Computed values

In the lab, CdO (NaCl structure, Fm-3m) shows a formation enthalpy of -61 kcal/mol. Calculations on zincblende cadmium(II) oxide with r2SCAN+rVV10 yield a formation energy of -1.18 eV per atom.

Calculations on the (010) face of alpha-titanium monoxide [#12] with r2SCAN yield an adsorption energy of F by r2SCAN of -2.23 eV.